First-principles data

F<sub>9</sub>HgLi<sub>2</sub>Rb<sub>3</sub> (P-3m1) was studied in r2SCAN shifted to the HSE06 gap, where its refractive index at 589 nm (E ⊥ c) equals 2.18 and its refractive index along the c axis at 589 nm equals 2.39. Br<sub>4</sub>CuFe (C222<sub>1</sub>) was studied in r2SCAN+U+rVV10 shifted to the HSE06 gap, where its refractive index along the a axis at 589 nm equals 3.05, its index of refraction along b at a wavelength of 589 nm equals 3.05 and its refractive index along the c axis at 589 nm equals 3.09. F<sub>4</sub>O<sub>2</sub>Zn<sub>2</sub> (C2/m) was studied in r2SCAN+rVV10 shifted to the HSE06 gap, where its refractive index n at 34° from [100] (λ = 589 nm) equals 1.46, its index of refraction at 589 nm along a principal axis tilted 29° from b equals 1.48 and its n (λ = 589 nm, E at 11° to c) equals 1.52. Within r2SCAN shifted to the HSE06 gap, Fr<sub>3</sub>CmSb<sub>2</sub>O<sub>6</sub> (P-3m1) is found to have a refractive index at 589 nm (E ⊥ c) of 2.02 and a refractive index along the c axis at 589 nm of 1.94. Within r2SCAN+U shifted to the HSE06 gap, F<sub>14</sub>Fe<sub>7</sub>O<sub>2</sub> (P-1) is found to have a refractive index n at 17° from [100] (λ = 589 nm) of 1.60, an index of refraction at 589 nm along a principal axis tilted 8° from b of 1.69 and a n (λ = 589 nm, E at 16° to c) of 1.84. Within r2SCAN+rVV10 shifted to the HSE06 gap, C<sub>11</sub>H<sub>9</sub>ClN<sub>4</sub>OS<sub>2</sub> (P-1) is found to have a refractive index n at 48° from [100] (λ = 589 nm) of 1.60, an index of refraction at 589 nm along a principal axis tilted 34° from b of 1.97 and a refractive index at 589 nm nearly normal to the ab plane of 2.22. Within r2SCAN shifted to the HSE06 gap, Ag<sub>3</sub>Na<sub>2</sub>O<sub>6</sub>Os (C2/m) is found to have a n (λ = 589 nm, E at 12° to c) of 1.92, an index of refraction along b at a wavelength of 589 nm of 3.08 and a refractive index n at 30° from [100] (λ = 589 nm) of 3.22. Within r2SCAN+rVV10 shifted to the HSE06 gap, Br<sub>5</sub>KPu<sub>2</sub> (Immm) is found to have a refractive index along the a axis at 589 nm of 0.98, an index of refraction along b at a wavelength of 589 nm of 2.18 and a refractive index along the c axis at 589 nm of 2.17. C<sub>4</sub>CsF<sub>9</sub>O<sub>3</sub>S (P2<sub>1</sub>) was studied in r2SCAN+rVV10 shifted to the HSE06 gap, where its refractive index at 589 nm normal to the ab plane equals 1.47, its index of refraction along b at a wavelength of 589 nm equals 1.48 and its refractive index along the a axis at 589 nm equals 1.50. Within r2SCAN shifted to the HSE06 gap + SOC, InNaTe (Cmcm) is found to have a refractive index along the a axis at 589 nm of 3.31, an index of refraction along b at a wavelength of 589 nm of 3.31 and a refractive index along the c axis at 589 nm of 1.68. Within r2SCAN+rVV10 shifted to the HSE06 gap, C25H30Cl2FeN6O8 (P1) is found to have a refractive index n at 12° from [100] (λ = 589 nm) of 1.69, an index of refraction at 589 nm along a principal axis tilted 5° from b of 1.78 and a refractive index at 589 nm nearly normal to the ab plane of 1.81. BrEuHO (C2/m) was studied in r2SCAN shifted to the HSE06 gap, where its refractive index n at 4° from [100] (λ = 589 nm) equals 1.87, its refractive index at 589 nm nearly normal to the ab plane equals 1.88 and its index of refraction along b at a wavelength of 589 nm equals 1.89. FeMg<sub>14</sub>O<sub>16</sub>Zn (Pmmm) was studied in r2SCAN+U shifted to the HSE06 gap, where its refractive index along the a axis at 589 nm equals 1.79, its index of refraction along b at a wavelength of 589 nm equals 1.79 and its refractive index along the c axis at 589 nm equals 1.78. NdNpO4 (R-3m) was studied in r2SCAN shifted to the HSE06 gap, where its refractive index at 589 nm (E ⊥ c) equals 2.41 and its refractive index along the c axis at 589 nm equals 2.34. Within r2SCAN+rVV10 shifted to the HSE06 gap, I<sub>6</sub>KPu (R-3) is found to have a refractive index at 589 nm (E ⊥ c) of 1.70 and a refractive index along the c axis at 589 nm of 1.97. Cl<sub>8</sub>OTa<sub>2</sub> (C2/m) was studied in r2SCAN+rVV10 shifted to the HSE06 gap, where its refractive index n at 20° from [100] (λ = 589 nm) equals 1.85, its index of refraction along b at a wavelength of 589 nm equals 1.88 and its n (λ = 589 nm, E at 32° to c) equals 1.97. NaBiSn2Br8 (P2/m) was studied in r2SCAN+rVV10 shifted to the HSE06 gap, where its index of refraction along b at a wavelength of 589 nm equals 2.40, its refractive index n at 30° from [100] (λ = 589 nm) equals 2.49 and its n (λ = 589 nm, E at 31° to c) equals 2.54. CsGa<sub>3</sub>S<sub>5</sub> (P2<sub>1</sub>/c) was studied in r2SCAN+rVV10 shifted to the HSE06 gap, where its n (λ = 589 nm, E at 13° to c) equals 2.18, its index of refraction along b at a wavelength of 589 nm equals 2.21 and its refractive index n at 14° from [100] (λ = 589 nm) equals 2.24. CoO<sub>6</sub>TeZn (P-31c) was studied in r2SCAN+U shifted to the HSE06 gap, where its refractive index at 589 nm (E ⊥ c) equals 2.66 and its refractive index along the c axis at 589 nm equals 2.36. Within r2SCAN shifted to the HSE06 gap, K3Y2PuO6 (C2/m) is found to have a refractive index at 589 nm nearly normal to the ab plane of 1.81, a refractive index n at 7° from [100] (λ = 589 nm) of 1.94 and an index of refraction along b at a wavelength of 589 nm of 1.95. Within r2SCAN shifted to the HSE06 gap, AsFO<sub>4</sub>Ti (C2/c) is found to have a refractive index n at 58° from [100] (λ = 589 nm) of 1.82, an index of refraction along b at a wavelength of 589 nm of 2.02 and a n (λ = 589 nm, E at 29° to c) of 2.03. Within r2SCAN+rVV10 shifted to the HSE06 gap, BiMgSbSr<sub>2</sub> (Cmc2<sub>1</sub>) is found to have a refractive index along the a axis at 589 nm of 4.29, an index of refraction along b at a wavelength of 589 nm of 3.95 and a refractive index along the c axis at 589 nm of 3.80. potassium titanium chloride (KTiCl3) (P1, #1) was studied in r2SCAN+U+rVV10 shifted to the HSE06 gap, where its index of refraction at 589 nm along a principal axis tilted 53° from b equals 1.73, its n (λ = 589 nm, E at 24° to c) equals 1.75 and its refractive index along the a axis at 589 nm equals 1.86. Within r2SCAN+rVV10 shifted to the HSE06 gap, YAgBr4 (C2/m) is found to have a refractive index n at 13° from [100] (λ = 589 nm) of 1.96, an index of refraction along b at a wavelength of 589 nm of 2.02 and a n (λ = 589 nm, E at 15° to c) of 2.03.